{"compound": "alpha-cristobalite SiO2 (101) surface, single silanol coverage 4.9 /nm²", "system": "reaction O-AlCl2* + NH3 → O-AlCl(NH2)* + HCl (co-reactant's ligand exchange; following O-H* + AlCl3 → O-AlCl2* + HCl; the grafted Al is bonded to one O and one OH of the surface), 1.63 nm² slab cell", "method": "RPBE//r2SCAN+rVV10", "remark": "not checked against measurements", "binding energy before reaction (negative if bound) [eV]": -0.55, "reaction energy ΔE, separated reactants → separated products [eV]": 0.68}
{"compound": "Si(100) 2×1 with both atoms of every dimer bearing one H", "system": "etch step (*Ge)(*Si)(*SiH)SiF + HF(g) → (*Ge)(*Si)SiF2 + *SiH2 (HF breaking the Si-Si dimer bond; Ge in place of one of the site's Si neighbours), lateral cell area of 1.18 nm²", "method": "r2SCAN+rVV10", "remark": "not checked against measurements", "initial-state adsorption energy E_ads (negative values indicate binding) [eV]": -0.38, "reaction energy referenced to the separated reactants [eV]": -1.59}